Computed values

* ZB ZnO containing scandium dopants on 4.17% of cation sites and compensating cation vacancies at a site fraction of 2.08%, fully relaxed Zn45Sc2O48 supercell, one special quasi-random structure: r2SCAN+rVV10 Bader charge of Zn (average) 1.28 e, Bader charge of Sc (average) 2.01 e, Bader charge of O (average) -1.28 e